* BaSe2 (space group No. 15), conduction-band electrons: HSE06 + SOC Seebeck coefficient at 900 K and a carrier concentration of 1e+18 cm⁻³ -734 uV/K, Seebeck coefficient at 900 K and a carrier concentration of 1e+19 cm⁻³ -535 uV/K, Seebeck coefficient at 900 K and a carrier concentration of 1e+20 cm⁻³ -337 uV/K, Seebeck coefficient at 900 K and a carrier concentration of 1e+21 cm⁻³ -133 uV/K
* BiTeSe (space group No. 12), absolute temperature 300 K: r2SCAN+rVV10 lattice thermal conductivity along the a axis within a single 100 nm grain 0.78 W/mK, single-grain lattice thermal conductivity κ_l (b axis, 100 nm grain) 1.8 W/mK, intragrain lattice thermal conductivity along c for a grain size of 100 nm 0.76 W/mK
* BiCuS (space group No. 1): r2SCAN meta-GGA F_vib(50 K) 24 meV per atom, F_vib(100 K) 16 meV per atom, F_vib(200 K) -12 meV per atom, F_vib(298 K) -51 meV per atom, F_vib(600 K) -214 meV per atom, F_vib(1000 K) -490 meV per atom
* MnTi3V2(PO4)6 (space group No. 146): r2SCAN+U and HSE06 (remark: signs depend on the cell's orientation) e11 coefficient 0.09 C/m², e14 coefficient -0.02 C/m², e15 coefficient -0.13 C/m², e22 coefficient -0.02 C/m², e31 coefficient -0.20 C/m², e33 coefficient -0.68 C/m²
* LaAlWO6 (space group No. 149): r2SCAN meta-GGA high-frequency relative permittivity 4.14, ionic permittivity 22.7, refractive index (RI) 2.04, optical anisotropy Δn 0.039, below-bandgap Fresnel reflectance 0.116, electronic polarisability 14.1 Å³ per formula unit
* ZrWO4 (space group No. 141): r2SCAN+U thermal pressure coefficient along the a axis at 300 K 6.4 MPa/K, thermal pressure coefficient along the b axis at 300 K 6.4 MPa/K, temperature derivative of thermal pressure in the c direction at 300 K 6.3 MPa/K
* CsSbClF3 (space group No. 121), conduction-band electrons: HSE06 + SOC peak thermoelectric power factor per relaxation time at 300 K 13 ×10¹⁰ W/(m K² s), peak thermoelectric power factor per relaxation time at 600 K 22 ×10¹⁰ W/(m K² s), peak thermoelectric power factor per relaxation time at 900 K 29 ×10¹⁰ W/(m K² s)
* Ca2ZnMoO6 (space group P21/c), holes: HSE06 + SOC Seebeck coefficient at 300 K and a carrier concentration of 1e+18 cm⁻³ 745 uV/K, Seebeck coefficient at 300 K and a carrier concentration of 1e+19 cm⁻³ 548 uV/K, Seebeck coefficient at 300 K and a carrier concentration of 1e+20 cm⁻³ 360 uV/K, Seebeck coefficient at 300 K and a carrier concentration of 1e+21 cm⁻³ 197 uV/K